DFT results

PBE gives NaBa₃SbO₆ [R3̄c] (remark: doubtful: it includes the strain energy of another functional's geometry) a ΔHf of -2.2 eV/atom.